{"compound": "MoSi2", "space_group": "Pnma", "method": "rVV10", "near-Fermi-level density of states (DOS, window half-width ≈ 0.4 eV) [states/eV per atom]": 0.113}
{"compound": "ZrRhPdAu", "space_group": "No. 47", "system": "Ag_Pd, 1 of 8 replaced", "method": "DFT (r2SCAN)", "near-Fermi-level density of states (DOS, window half-width ≈ 0.4 eV) [states/eV per atom]": 0.519}
{"compound": "K2ScRuO6", "space_group": "No. 225", "system": "V_O⁰, supercell size: 40 atoms", "method": "DFT (r2SCAN)", "near-Fermi-level density of states (DOS, window half-width ≈ 0.4 eV) [states/eV per atom]": 0.471}
{"compound": "Au2Zn2Al", "space_group": "P2/c", "system": "neutral Al-on-Zn antisite (12-fold site), 30-atom cell", "method": "BEEF-vdW", "near-Fermi-level density of states (DOS, window half-width ≈ 0.4 eV) [states/eV per atom]": 0.291}